* rock-salt LiBr (Fm-3m), +5.4% shear strain between [001] and [110]: DFT (PBEsol) energy relative to the unstrained cell 3.568 meV/atom, shear stress 1.067 GPa
* GeSi$_2$N$_4$ (P2$_1$/m), +1.6% strain along the [010] axis, no transverse cell relaxation: DFT (PBEsol) (remark: doubtful) energy relative to the unstrained cell 4.079 meV/atom
* Bi8Te9 (R-3m), +2.25% biaxial strain in the (0001) plane, other dimensions held: PBE+D4 energy relative to the unstrained cell 10.31 meV/atom, mean in-plane stress, positive in tension 2.021 GPa
* In7Ga (Cmmm), +1.5% uniaxial strain along [100]: DFT (PBE) (remark: doubtful) energy relative to the unstrained cell 0.413 meV/atom
* ordered Ge$_{0.5}$Si$_{0.5}$O$_2$ (C2), (001) biaxial strain, ε = +1.5%: DFT (PBEsol) energy relative to the unstrained cell 0.980 meV/atom, mean in-plane stress, positive in tension 0.880 GPa
* Ru$_9$Rh (P$\bar{6}$m2), biaxially strained by +2.4% in the (0001) plane, cell otherwise fixed: PET-OMat-S (machine-learned potential) energy relative to the unstrained cell 31.85 meV/atom, mean in-plane stress, positive in tension 14.29 GPa
* BaCd$_2$CSe (P3m1), (0001) biaxial strain, ε = +2%: DFT (PBE) energy relative to the unstrained cell 5.009 meV/atom, mean in-plane stress, positive in tension 1.629 GPa
* Ca$_2$TiSiO$_6$ (P4/mmm), under uniaxial strain of -2.25% in the [001] direction: rigid-ion Morse (force field) energy relative to the unstrained cell 3.353 meV/atom, uniaxial stress, positive in tension -4.649 GPa